First-principles data

crystal & symmetry & system & functional & remark & result \\
\hline
B2 CaCd & Pm-3m & - & PW91 & without LO-TO splitting & highest optical phonon frequency at Γ 164 cm⁻¹ \\
ordered InSe$_{0.5}$S$_{0.5}$ & P$\bar{6}$m2 & - & PBE+D3 & - & m$_h$* (harmonic average over directions) 0.178 m_0 \\
Sn$_2$SiGe$_7$C$_{10}$ & C2 & - & DFT (r2SCAN) & - & computed direct gap E$_g$,dir 1.720 eV \\
ordered Sn$_{0.5}$Ge$_{0.5}$ & Cm & biaxially strained by +0.5% in the (001) plane & DFT-PBE & - & computed band-gap energy 0.00 eV \\